r²SCAN on HSE06 geometries gives Sc on Al's site next to Zr on Al's site in wurtzite AlN (space group P63mc) (charge -1, spin 1, about Cs symmetry, nucleus: N with 2 Al at 1.80 Å, 1 Zr at 2.09 Å and 1 Sc at 2.12 Å, 2.09 Å from the atom with the most spin) a local spin population from Voronoi analysis of 0.089 electrons. DD-PBE0 on HSE06 geometries predicts that Ti on Si's site next to interstitial C in 4H-SiC (space group P63mc) (4H polytype, charge -1, spin 1/2, on the quasi-cubic site of Si, about Cs symmetry, nucleus: Si with 4 C at 1.71 to 1.87 Å, 1.71 Å from the atom with the most spin) has a local spin population from Voronoi analysis of 0.009 electrons. r²SCAN on HSE06 geometries predicts that the magnesium–silicon complex (Mg_Hf–Si_Hf) in polar orthorhombic HfO₂ (space group Pca2₁) (charge -3, spin 1/2, about C1 symmetry, nucleus: O with 1 Si at 1.68 Å and 2 Hf at 2.17 to 2.21 Å, 1.68 Å from the atom with the most spin) (remark: the electron may be partly the host's own) has a local spin population from Voronoi analysis of 0.066 electrons. PBEsol on HSE06 geometries predicts that the gold–chromium complex (Au_Si–Crᵢ) in Si (charge 0, spin 3/2, about C3v symmetry, nucleus: Si with 3 Si at 2.35 to 2.36 Å, 1 Au at 2.50 Å and 1 Cr at 2.69 Å, 2.69 Å from the atom with the most spin, mean of 3 alike) (remark: may be spin-contaminated; sensitive to the k-mesh) has a local spin population from Voronoi analysis of -0.037 electrons. DFT-HSE06 predicts that Ge on Y's site next to Hf on Y's site in cubic Y2O3 (space group Ia-3) (charge -1, spin 1/2, on the Y site with 6 O at a mean 2.28 Å and the Y site with 6 O at a mean 2.28 Å, about C1 symmetry, nucleus: Y with 6 O at 2.27 to 2.33 Å, 3.3 Å from the atom with the most spin) has a local spin population from Voronoi analysis of 0.055 electrons, a Ns↑ − Ns↓ in the atom's PAW sphere of 0.001 electrons, an integrated p spin density inside the atomic PAW sphere of 0.005 electrons, a d-projected spin magnetization within the atom's PAW sphere of 0.037 electrons and a f-projected spin magnetization within the atom's PAW sphere of 0.003 electrons. r²SCAN on HSE06 geometries gives the aluminum–oxygen complex (Al_C–O_C) in C (space group Fd3̄m) (charge -2, spin 1/2, about C1 symmetry, nucleus: C with 4 C at 1.48 to 1.56 Å, 1.48 Å from the atom with the most spin) a local spin population from Voronoi analysis of -0.002 electrons. DFT-HSE06 predicts that the oxygen–silicon complex (O_N–Si_N) in beta-Si₃N₄ (charge -1, spin 1/2, on the N site with 3 Si at a mean 1.74 Å and the N site with 3 Si at a mean 1.74 Å, about C1 symmetry, nucleus: Si with 1 O at 1.66 Å, 2 N at 1.73 to 1.75 Å and 1 Si at 2.17 Å, 3.22 Å from the atom with the most spin) has a local spin population from Voronoi analysis of 0.017 electrons, a Ns↑ − Ns↓ in the atom's PAW sphere of 0.003 electrons, an integrated p spin density inside the atomic PAW sphere of 0.007 electrons and a d-projected spin magnetization within the atom's PAW sphere of 0.001 electrons. PBEsol on HSE06 geometries predicts that the hafnium–silicon complex (Hf_Al–Si_Al) in theta-Al₂O₃ (charge +1, spin 1/2, on the Al site with 4 O at a mean 1.77 Å and the Al site with 6 O at a mean 1.93 Å, about Cs symmetry, nucleus: Hf with 6 O at 2.03 to 2.25 Å, part of the defect and with the most spin) (remark: this charge is never the stable one) has a local spin population from Voronoi analysis of 0.363 electrons. PBEsol on HSE06 geometries predicts that Ni on La's site in hexagonal La2O3 (space group P-3m1) (charge 0, spin 3/2, about C3v symmetry, nucleus: Ni with 4 O at 1.86 to 1.94 Å, part of the defect and with the most spin) has a local spin population from Voronoi analysis of 1.828 electrons. r²SCAN on HSE06 geometries predicts that the tungsten–hydrogen complex (W_Hf–Hᵢ) in HfZrO₄ (space group Pc) (polar orthorhombic phase, Hf and Zr in alternate (001) planes, charge -1, spin 1, about C1 symmetry, nucleus: W with 1 H at 1.70 Å and 6 O at 2.05 to 2.20 Å, part of the defect and with the most spin) has a local spin population from Voronoi analysis of 1.412 electrons. r²SCAN on HSE06 geometries predicts that the iridium interstitial (Irᵢ) in GaN (charge 0, spin 1/2, about Cs symmetry, nucleus: Ir with 3 N at 1.99 to 2.44 Å and 5 Ga at 2.21 to 2.58 Å, part of the defect and with the most spin) has a local spin population from Voronoi analysis of 0.471 electrons. r²SCAN on HSE06 geometries predicts that C on O's site next to Ti on Zr's site in monoclinic ZrO2 (space group P21/c) (charge +1, spin 1/2, on the O site with 3 Zr at a mean 2.09 Å, about C1 symmetry, nucleus: C with 1 O at 1.37 Å, 1 Ti at 1.97 Å and 2 Zr at 2.39 to 2.69 Å, part of the defect and with the most spin) (remark: this charge is never the stable one) has a local spin population from Voronoi analysis of 0.585 electrons. DFT-HSE06 predicts that a substitutional calcium impurity at the tin site (Ca_Sn) in rutile SnO₂ (space group P4₂/mnm) (charge +1, spin 3/2, about Cs symmetry, nucleus: Sn with 6 O at 1.99 to 2.15 Å, 2.15 Å from the atom with the most spin) (remark: the ground state is unsure) has a local spin population from Voronoi analysis of -0.006 electrons, a Ns↑ − Ns↓ in the atom's PAW sphere of -0.003 electrons, an integrated p spin density inside the atomic PAW sphere of -0.007 electrons, a d-projected spin magnetization within the atom's PAW sphere of -0.003 electrons and a f-projected spin magnetization within the atom's PAW sphere of 0.001 electrons. PBEsol on HSE06 geometries gives a substitutional cobalt impurity at the hafnium site (Co_Hf) in HfSiO₄ (space group I4₁/amd) (charge -3, spin 1, about C2v symmetry, nucleus: Si with 4 O at 1.60 to 1.64 Å, 3.48 Å from the atom with the most spin, mean of 2 alike) a local spin population from Voronoi analysis of 0.001 electrons.